crystal & space group & functional & result & measured \\
\hline
BHO$_4$Zn$_2$ & #4 & r2SCAN & average volume per atom 11.8 Å³/atom & - \\
dolomite-type C$_2$CdMgO$_6$ & #148 & r2SCAN & ρ 4.14 g/cm3; energy above the convex hull of competing phases -6 meV atom⁻¹; energy of cohesion 5.37 eV/atom & - \\
CsMo$_2$O$_8$V & #164 & PBE & ρ 3.51 g/cm3; energy above the convex hull of competing phases 0 meV atom⁻¹; energy of cohesion 5.80 eV/atom; density of states at the Fermi energy 0.43 per eV per atom & - \\
AuNb$_6$Pt & #200 & r2SCAN & average volume per atom 17.5 Å³/atom & - \\
pyrite-type NiSe$_2$ & - & r2SCAN & ρ 6.55 g/cm3; energy of cohesion 3.56 eV/atom & density 6.792 g/cm³ (pyrite, powder, X-ray) \\
AsGaO$_6$Sr$_2$ & #148 & r2SCAN & calculated direct gap E$_g$^dir 0.98 eV & - \\
Li$_5$Mo$_3$O$_{10}$V$_2$ & #12 & r2SCAN+U+rVV10 & ρ 5.08 g/cm3; energy above the convex hull of competing phases 2 meV atom⁻¹ & - \\
F$_6$K$_3$Mo & #225 & PBE & average volume per atom 19.1 Å³/atom & - \\